Calculations on a neutral vanadium vacancy in NbVO5 in Cc (supercell size: 28 atoms) with DFT-PBEsol yield a mean outward shift of the defect site's first shell of neighbours of 0.328 Å and a largest shift of a host atom of 0.899 Å.
Calculations on a neutral Cd vacancy in MgCdTe2 in P3m1 (36-atom cell) with DFT-PBEsol yield a mean outward shift of the defect site's first shell of neighbours of -0.261 Å and a largest shift of a host atom of 0.307 Å.
Calculations on a neutral Cd vacancy in MgCdZnO3 in P3m1 (supercell size: 24 atoms) with DFT-PBE yield a mean outward shift of the defect site's first shell of neighbours of 0.102 Å and a largest shift of a host atom of 0.114 Å.
Calculations on a neutral O vacancy (site 2 of 3) in Ti3VO8 in Cmmm (24-atom cell) with DFT-PBEsol yield a mean outward shift of the defect site's first shell of neighbours of 0.318 Å and a largest shift of a host atom of 0.366 Å.
Calculations on neutral antisite Ta on the Al sublattice (site 2 of 3) in ordered Ta0.5Nb0.5Al3 in Cmmm (supercell size: 32 atoms) with DFT-PBEsol yield a mean outward shift of the defect site's first shell of neighbours of 0.001 Å and a largest shift of a host atom of 0.045 Å.
With DFT (LDA), we obtain for a neutral Ti vacancy in orthorhombic perovskite barium metatitanate (+2.4% biaxial strain in the (001) plane, 30-atom supercell) a mean outward shift of the defect site's first shell of neighbours of 0.203 Å and a largest shift of a host atom of 0.288 Å.
Calculations on a neutral Y vacancy (site 1 of 2) in Sc2Y3AlN6 in P2/m (24-atom cell) with DFT-PBE yield a mean outward shift of the defect site's first shell of neighbours of 0.138 Å and a largest shift of a host atom of 0.192 Å.
With DFT-PBE, we obtain for a neutral As vacancy (site 1 of 4) in Al3As2Sb in P3m1 (supercell size: 36 atoms) a mean outward shift of the defect site's first shell of neighbours of -0.232 Å and a largest shift of a host atom of 0.497 Å.
Calculations on a neutral B vacancy (site 2 of 4) in AlB4P5 in Cm (supercell size: 30 atoms) with DFT-PBE yield a mean outward shift of the defect site's first shell of neighbours of -0.095 Å and a largest shift of a host atom of 0.528 Å.
With DFT-PBE, we obtain for a neutral In-on-Ga antisite (site 1 of 2) in In2GaAlN4 in Cm (32-atom cell) a mean outward shift of the defect site's first shell of neighbours of 0.150 Å and a largest shift of a host atom of 0.161 Å.
With rVV10, we obtain for neutral antisite Mo on the Se sublattice (next to 3 Mo) in ordered W0.5Mo0.5SSe in P3m1 (-1.5% biaxial strain in the (0001) plane, 24-atom supercell) a mean outward shift of the defect site's first shell of neighbours of -0.020 Å and a largest shift of a host atom of 0.045 Å.
Calculations on a neutral Te vacancy (next to 3 Ge and 3 Sb) in Ge2SbAsTe5 in P3m1 (supercell size: 36 atoms) with rev-vdW-DF2 yield a mean outward shift of the defect site's first shell of neighbours of -0.079 Å and a largest shift of a host atom of 0.218 Å.
With DFT-r2SCAN, we obtain for a neutral Al vacancy (site 5 of 6) in Al2PAs in P3m1 (48-atom cell) a mean outward shift of the defect site's first shell of neighbours of 0.087 Å and a largest shift of a host atom of 0.282 Å.
With DFT-r2SCAN, we obtain for neutral antisite Zr on the Hf sublattice in ordered Hf0.5Zr0.5C in R-3m (supercell size: 28 atoms) a mean outward shift of the defect site's first shell of neighbours of 0.014 Å and a largest shift of a host atom of 0.014 Å.
Calculations on a neutral F vacancy in Y2H6P3F3 in P321 (supercell size: 42 atoms) with DFT-PBE yield a mean outward shift of the defect site's first shell of neighbours of 0.071 Å and a largest shift of a host atom of 0.277 Å.
Calculations on a neutral Cd vacancy in ordered Mg0.75Cd0.25 in P63/mmc (supercell size: 24 atoms) with DFT-PBE yield a mean outward shift of the defect site's first shell of neighbours of -0.016 Å and a largest shift of a host atom of 0.023 Å.
With DFT-PBE, we obtain for a neutral Co-on-Ti antisite in Ti4Co7Ge6 in Im-3m (34-atom cell) a mean outward shift of the defect site's first shell of neighbours of -0.036 Å and a largest shift of a host atom of 0.088 Å.
Calculations on a neutral Ti vacancy (11-fold site) in Ti6BSi2 in P-62m (supercell size: 27 atoms) with DFT-PBE yield a mean outward shift of the defect site's first shell of neighbours of -0.050 Å and a largest shift of a host atom of 0.195 Å.
With DFT-PBEsol, we obtain for a neutral Ga vacancy in ScInGa2O6 in P-3m1 (supercell size: 30 atoms) a mean outward shift of the defect site's first shell of neighbours of 0.119 Å and a largest shift of a host atom of 0.209 Å.
With DFT-r2SCAN, we obtain for neutral antisite Ta on the W sublattice in TaNb2W4Al in P4/mmm (supercell size: 32 atoms) (remark: doubtful: the result may have an error that comes from the set-up or the analysis) a mean outward shift of the defect site's first shell of neighbours of 0.013 Å.
Calculations on a neutral Nb vacancy in TaNbCN in P3m1 (supercell size: 36 atoms) with DFT-PBEsol yield a mean outward shift of the defect site's first shell of neighbours of 0.134 Å and a largest shift of a host atom of 0.336 Å.
Calculations on a neutral In vacancy in InSb (indium monoantimonide) in P3m1 (supercell size: 36 atoms) with DFT-PBE yield a mean outward shift of the defect site's first shell of neighbours of -0.352 Å and a largest shift of a host atom of 0.436 Å.
With DFT-r2SCAN, we obtain for neutral antisite Cd on the Cr sublattice in spinel cadmium selenochromite in Fd-3m (supercell size: 28 atoms) a mean outward shift of the defect site's first shell of neighbours of 0.184 Å and a largest shift of a host atom of 0.231 Å.
Calculations on a neutral Zr vacancy in cubic BaZrO3 in Pm-3m (40-atom cell) with DFT-PBE yield a mean outward shift of the defect site's first shell of neighbours of 0.107 Å and a largest shift of a host atom of 0.133 Å.
With DFT-r2SCAN, we obtain for a neutral Hf vacancy in Hf2Ti5N7 in P-1 (supercell size: 28 atoms) a mean outward shift of the defect site's first shell of neighbours of 0.070 Å and a largest shift of a host atom of 0.196 Å.
With DFT-PBEsol, we obtain for a neutral Cu vacancy (site 1 of 3) in AuCu2Sn3 in P-1 (supercell size: 24 atoms) a mean outward shift of the defect site's first shell of neighbours of -0.056 Å and a largest shift of a host atom of 0.086 Å.
Calculations on neutral antisite Se on the S sublattice (site 1 of 3) in ordered MgS0.5Se0.5 in Cm (supercell size: 36 atoms) with DFT-r2SCAN yield a mean outward shift of the defect site's first shell of neighbours of 0.090 Å and a largest shift of a host atom of 0.106 Å.
Calculations on a neutral W-on-Si antisite in WSiC2 in P63mc (32-atom cell) with DFT-PBEsol yield a mean outward shift of the defect site's first shell of neighbours of 0.077 Å and a largest shift of a host atom of 0.161 Å.
Calculations on a neutral Hf vacancy in HfTiSe4 in P-3m1 (24-atom cell) with PBE+D3(BJ) yield a mean outward shift of the defect site's first shell of neighbours of -0.040 Å and a largest shift of a host atom of 0.045 Å.
Calculations on a neutral Li-on-Nb antisite in ferroelectric LiNbO3 in R3c (40-atom cell) with DFT-PBE yield a mean outward shift of the defect site's first shell of neighbours of 0.141 Å and a largest shift of a host atom of 0.220 Å.
Calculations on a neutral Zr vacancy in ordered Hf0.25Zr0.25Ti0.5N in C2/m (supercell size: 32 atoms) with DFT-r2SCAN yield a mean outward shift of the defect site's first shell of neighbours of 0.051 Å and a largest shift of a host atom of 0.143 Å.
Calculations on a neutral Mn vacancy in MnPd in Pm-3m (supercell size: 32 atoms) with DFT (LDA) yield a mean outward shift of the defect site's first shell of neighbours of -0.083 Å and a largest shift of a host atom of 0.083 Å.